DFT results

In the lab, unstrained Si3N4 (phase not stated) shows a static permittivity of 7 (microwave). According to DFT (PBE), willemite-II Si3N4 (#220) (+1% (001) biaxial strain) has an εs of 9.5.